PbGe2Br6 (C2/m) was studied in Hartree-Fock, where its optical transition energy (median) equals 11.87 eV.
PbTiO3 (R-3c) was studied in TASK, where its optical transition energy (median) equals 6.649 eV.
BiAg2SbS2Cl4 (Amm2) was studied in rev-vdW-DF2, where its optical transition energy (median) equals 4.285 eV.
MgSn2Zn3O6 (P4mm) was studied in rev-vdW-DF2, where its optical transition energy (median) equals 5.006 eV and its hole effective mass (harmonic mean over directions) equals 0.829 m_0.